Computed values

| crystal | symmetry | case | functional | result | measured |
|---|---|---|---|---|---|
| K₃TaNb₂O₉ | Cmm2 | - | r²SCAN | calculated band gap 2.17 eV | - |
| wolframite-type ScNbO₄ | - | (0 1 0) slab | HSE06, as a correction to r²SCAN+rVV10 | ionisation energy by HSE06 8.09 eV; electron affinity by HSE06 at the most stable face 2.96 eV | - |
| LiLa4Zn3 | I4/mmm | - | r²SCAN | volume 27.0 Å³ per atom | - |
| Rh₂SiAs | Pmn2₁ | - | r²SCAN | shear modulus 93 GPa; Young's modulus 241 GPa | - |
| In₂AlAs₃ | Cmc2₁ | - | r²SCAN+rVV10 | energy of formation -0.43 eV per atom | - |
| Cs₈Ta₅V₃N₁₆ | P4̄3m | - | r²SCAN | volume 20.4 Å³ per atom | - |
| Zr₆Al₆Sn₂C₉ | P3̄m1 | - | r²SCAN+rVV10 | density 5.58 g/cm³; energy above competing phases 49 meV/atom; cohesive energy 6.46 eV/atom; states at Fermi level 0.26 per eV per atom | - |
| Ga₁₀Se₁₃ | R3 | - | r²SCAN+rVV10 | density 4.57 g/cm³; energy above competing phases 20 meV/atom; cohesive energy 3.51 eV/atom | - |
| ZnSiP2 | Pna21 | - | r²SCAN | calculated band gap 1.75 eV | ZnSiP2 (chalcopyrite, I-42d): band gap = 2.07 eV (298 K, pseudodirect, possibly indirect) |
| Ba₂ScInTe₅ | Cmc2₁ | - | r²SCAN+rVV10 | net moment 0.00 μB per atom | - |
| Cs₅Ba₄Ca₁₀Sn₅As₄ | P4mm | - | r²SCAN+rVV10 | mean surface energy of the equilibrium shape 0.24 J/m²; share of the equilibrium shape on its main form of face 75 %; flatness of the equilibrium shape 6.09; elongation of the equilibrium shape 1; sphericity of the equilibrium shape 0.57; formation energy of a 5 nm particle -0.758 eV per atom | - |
| Ba3Sb2Te6 | R-3c | (01-12) surface | r²SCAN | surface energy 0.24 J/m² | - |